Simulation summary

| compound | system | functional | remark | lowest principal value of the force dipole tensor at defect charge q = -3, Fermi level at the top of the valence band (positive when it dilates the crystal) [eV] | middle of the three eigenvalues of the elastic dipole P, charge state q = -3, Fermi level pinned at the VBM, P > 0 for expansion [eV] | largest principal elastic dipole component, q = -3, Fermi level referenced to and set at the VBM (positive sign for lattice dilation) [eV] |
|---|---|---|---|---|---|---|
| θ-aluminium oxide | V$_{Al}$, global-minimum configuration found for each charge state | DFT-r2SCAN | a doubtful state; not checked against measurements | -17.5 | 2.8 | 12.4 |